an intermediate of the gas-phase ligand exchange AlF3 + SnCl4 → AlClF2 + SnCl3F, singlet, with both the old and the new bonds by ωB97X-D3(BJ) → Sn–F distance (bond formed in the reaction) 2.29 Å, MBO(Sn–F) for the bond formed during the reaction 0.26